We ran RPA@r2SCAN on AuInSc2O6 (P-1) and found that its energy of mixing from Sc3AuO6 and In3AuO6 in the P-1 structure is 1.729 meV/atom.